[DFT-PBE] CaPd₃O₄ (Pm-3n), H_O, site fraction 1/16 (remark: doubtful: it includes the strain energy of another functional's geometry): substitution energy E_sub = 2.22 eV
[DFT (r2SCAN)] MoPAs (Cm): DOS within ~0.4 eV of EF = 0.293 states/eV per atom
[DFT-PBE] CaHfNi₂C₂ (P-4m2), Vac_Hf⁰, simulation box of 24 atoms: DOS within ~0.4 eV of EF = 0.447 states/eV per atom
[PBEsol+D3] TlGaS2 (P3m1), sheet, 1 layer: theoretical electronic band gap = 1.18 eV [lab value: bulk TlGaS2 (C2/c): band gap = 2.45 eV (direct)]